DFT results

| Formula | Space group | Theory | Remark | Direct absorption edge (α = 1 μm⁻¹) [eV] | Calculated excess of the optical onset over the energy gap [eV] | Direct absorption edge (α = 10 μm⁻¹) [eV] | Direct contribution to the absorption coefficient at 589 nm [per μm] | Maximum theoretical PV efficiency for a 0.5-micrometer-thick absorber (direct absorption only) [%] |
|---|---|---|---|---|---|---|---|---|
| BiReO4(OH)2 | P1 | r2SCAN shifted to the HSE06 gap+SOC | - | 3.20 | 0.02 | 3.54 | 0.00 | 2.7 |
| Ca3P4O13 | C2/c, no. 15 | r2SCAN shifted to the HSE06 gap | - | 7.99 | 0.76 | 8.70 | 0.00 | 0.0 |
| Ce2BrCl5 | Pm, no. 6 | r2SCAN+U shifted to the HSE06 gap | - | 4.68 | 0.05 | 6.66 | 0.00 | 0.0 |
| BaLa2ZnO5 | I4/mcm, no. 140 | r2SCAN shifted to the HSE06 gap | - | 5.35 | 0.69 | 5.83 | 0.00 | 0.0 |
| Ni2PdO4 | Cmmm | r2SCAN+U shifted to the HSE06 gap | - | 3.59 | 0.59 | 3.73 | 0.00 | 0.8 |
| Gd(OH)S | P21/m | r2SCAN shifted to the HSE06 gap | - | 4.19 | 0.47 | 4.32 | 0.00 | 0.0 |
| C12H14CaN4O8 | C2/c, no. 15 | r2SCAN+rVV10 shifted to the HSE06 gap | - | 4.82 | 0.17 | 5.14 | 0.00 | 0.0 |
| NaAgZn2Cl6 | C2/c | r2SCAN+rVV10 shifted to the HSE06 gap | - | 4.88 | 0.73 | 5.77 | 0.00 | 0.0 |
| C7H11NO3S | Cc | r2SCAN+rVV10 shifted to the HSE06 gap | - | 7.03 | 0.25 | 8.31 | 0.00 | 0.0 |
| NH4MnPO4·H2O | Pnma | r2SCAN+U+rVV10 shifted to the HSE06 gap | - | 6.33 | 1.39 | 7.71 | 0.00 | 0.0 |
| PrY3V4O16 | C222 | r2SCAN shifted to the HSE06 gap | 4f levels left out | 4.83 | 0.33 | 5.22 | 0.00 | 0.0 |
| LiSn2BrCl4 | C2/m, no. 12 | r2SCAN+rVV10 shifted to the HSE06 gap | - | 3.48 | 0.05 | 3.87 | 0.00 | 1.4 |
| KTlZrF6 | P-31c, no. 163 | r2SCAN shifted to the HSE06 gap | - | 6.07 | 0.02 | 6.55 | 0.00 | 0.0 |
| C8H18Cu2I2N2 | P21/c | r2SCAN+rVV10 shifted to the HSE06 gap | - | 4.30 | 0.25 | 5.15 | 0.00 | 0.0 |
| SrZn3(CO3)4 | R32, no. 155 | r2SCAN shifted to the HSE06 gap | - | 6.78 | 0.81 | 7.31 | 0.00 | 0.0 |
| RbTlPaCl6 | P-31c, no. 163 | r2SCAN+rVV10 shifted to the HSE06 gap | - | 4.69 | 1.35 | 6.17 | 0.00 | 0.2 |
| SrMnO2Br | Cmcm, no. 63 | r2SCAN+U shifted to the HSE06 gap | - | 4.96 | 0.08 | 5.50 | 0.00 | 0.0 |
| Ca2ZrTiSi2O10 | P-1, no. 2 | r2SCAN shifted to the HSE06 gap | - | 5.22 | 0.20 | 5.53 | 0.00 | 0.0 |
| AlNb3(AsO4)6 | R3 | r2SCAN shifted to the HSE06 gap | - | 4.95 | 0.07 | 5.23 | 0.00 | 0.0 |
| orthorhombic lanthanum ultraphosphate | - | r2SCAN shifted to the HSE06 gap | - | 7.58 | 0.04 | 7.89 | 0.00 | 0.0 |
| NaErSe2 | R-3m | r2SCAN shifted to the HSE06 gap | 4f levels left out | 3.80 | 1.09 | 3.85 | 0.00 | 0.2 |
| CsY(CO3)2 | C2/c, no. 15 | r2SCAN shifted to the HSE06 gap | - | 6.71 | 0.57 | 7.53 | 0.00 | 0.0 |
| PtO2(O2) | C2/m | r2SCAN+rVV10 shifted to the HSE06 gap | - | 3.84 | 0.43 | 3.95 | 0.00 | 0.3 |
| LiCrAs2O7 | C2, no. 5 | r2SCAN+U shifted to the HSE06 gap | - | 4.98 | 0.22 | 6.10 | 0.00 | 0.0 |